We ran SevenNet-l3i5 (machine-learned potential) on Ru substituting for Mn in Cu2Sb-type MnAlGe in P4/nmm (1 in 8) and found that its substitution energy is 0.05 eV. When orthorhombic Ga3Ti4 in Cmmm, orthorhombic is calculated with vdW-DF2, the computed band gap is 0.00 eV.